Task: estimate the r2SCAN+rVV10 result for monoclinic HgVO3 in P21/c, no. 14.
Answer: static dielectric constant 15.6